DFT results

HSE run on ZnCdGeSe4 (I-4), -1.2% uniaxial strain along [100] finished: calculated smallest direct gap = 1.831 eV